DFT results

compound & case & theory & remark & calculated mean energy of the S p level in the gap (above the valence band edge) [eV] & calculated bottom of the S p level in the gap (above the valence band edge) [eV] & calculated top of the S p level in the gap (above the valence band edge) [eV] & electron filling of the sulfur p level in the bandgap [%] & share on S of the S p level in the gap [%] \\
\hline
bulk SnO$_{2}$ (P42/mnm) in which S substitutes for 3.12 mol% of the O (dopant density 1.7×10²¹ cm⁻³) & periodic array of neutral dopants, at the undoped r2SCAN lattice, site symmetry m, no spin-orbit coupling & TASK on r2SCAN geometries & not checked against measurements; another form is close in energy, and other methods may prefer it; the valence band edge is ill-defined & 0.40 & 0.37 & 0.44 & 100 & 47 \\